1. Ti3NbSi2Ge2 (Pmm2): PET-MAD-S 1.6 (machine-learned potential) V/N 15.7 Å3/atom
2. Sn2Si (Imma): vdW-DF V/N 32.6 Å3/atom
3. Ga2Al2NP3 (R3m), at p = 6 GPa: DFT (PBEsol) V/N 17.1 Å3/atom
4. IrCoSi4 (R-3m): PET-OMat-S (machine-learned potential) V/N 14.3 Å3/atom
5. Te2SeO9 (P-3m1): PET-OMat-S (machine-learned potential) V/N 13.5 Å3/atom
6. In6GaAlN8 (Pm), at 9 GPa: DFT (PBE) V/N 14.0 Å3/atom
7. Pb2GeSn (P3m1), at 4 GPa: DFT (PBEsol) V/N 31.6 Å3/atom
8. VAg4O4 (I-4), (100) biaxial strain, ε = +1%: DFT (PBE) V/N 15.6 Å3/atom